First-principles data

1. Sc4V2Ge3C3 [C2/c]: r²SCAN 3d-projected local density of states at the Fermi level per eV per scandium atom 0.46, 3d-projected local density of states at the Fermi level per eV per vanadium atom 1.24, 4s-projected local density of states at the Fermi level per eV per germanium atom 0.013, 4p-projected local density of states at the Fermi level per eV per germanium atom 0.16, 2p-projected local density of states at the Fermi level per eV per carbon atom 0.093
2. V2Ru3Ir3 [Pm]: r²SCAN real part of the relative permittivity at 633 nm 15, imaginary part of the dielectric function at 633 nm 45
3. tetragonal MgGa2S4 [#82]: r²SCAN 11 component of the elastic stiffness tensor in Voigt notation 63.5 GPa, 12 component of the elastic stiffness tensor in Voigt notation 28.4 GPa, 13 component of the elastic stiffness tensor in Voigt notation 37.7 GPa, 33 component of the elastic stiffness tensor in Voigt notation 62.8 GPa, 44 component of the elastic stiffness tensor in Voigt notation 37.3 GPa, 66 component of the elastic stiffness tensor in Voigt notation 30.7 GPa
4. Sc4PdAu2Zn [R-3m]: r²SCAN small-sphere absorption in water over the 400–700 nm range 26 μm²/μm³, small-sphere absorption in water over the 700–1350 nm range 9.1 μm²/μm³